First-principles data

HISS gives the neutral Sn vacancy (VSn) (site 4 of 5) in Au$_4$AgCu$_2$Sn$_5$ (P3m1) (36-atom simulation cell) (remark: doubtful) a mean density of states in a window of roughly ±0.4 eV centred on E$_F$ of 0.299 states/eV per atom. SOGGA gives As substituting for Se in CeSeH (P63/mmc) (1 in 8) a mean density of states in a window of roughly ±0.4 eV centred on E$_F$ of 2.171 states/eV per atom, a spin polarization near E$_F$ of 72.03 %, a total magnetization of the cell of 6.767 Bohr magnetons and a maximum atom-resolved spin moment of 0.812 Bohr magnetons. HSE gives a neutral Ge antisite on the Co site (GeCo) in CaCoCuGe$_2$ (I$\bar{4}$m2) (25-atom simulation cell) (remark: doubtful: the cells may be in different spin or electronic states, so their differences needn't come from the stated change) a mean density of states in a window of roughly ±0.4 eV centred on E$_F$ of 0.231 states/eV per atom, a spin polarization near E$_F$ of 5.58 %, a total magnetization of the cell of 6.449 Bohr magnetons and a maximum atom-resolved spin moment of 1.709 Bohr magnetons. WC predicts that a Pd-on-Co substitution (PdCo) in CoAg$_4$Al$_3$ (Pmm2) (sublattice concentration 1/4) has a mean density of states in a window of roughly ±0.4 eV centred on E$_F$ of 0.424 states/eV per atom. GGA-PBEsol predicts that a neutral Pt-on-Nb antisite in Nb2PtPd9 (P4/mmm) (24-atom cell) has a mean density of states in a window of roughly ±0.4 eV centred on E$_F$ of 0.759 states/eV per atom. LAK predicts that silicon telluride (P$\bar{3}$1m) has a mean density of states in a window of roughly ±0.4 eV centred on E$_F$ of 0.284 states/eV per atom. rMS-RPBEl gives Ni substituting for Fe in Heusler FeCo2Ge (Fm-3m) (25% Ni) a mean density of states in a window of roughly ±0.4 eV centred on E$_F$ of 0.543 states/eV per atom, a spin polarization near E$_F$ of -37.10 %, a total magnetization of the cell of 20.55 Bohr magnetons and a maximum atom-resolved spin moment of 2.968 Bohr magnetons. HSE gives Ga substituting for Al (next to 2 Co and 6 Ru) in Ru2CoAl3 (Fmmm) (1 in 12) a mean density of states in a window of roughly ±0.4 eV centred on E$_F$ of 0.311 states/eV per atom.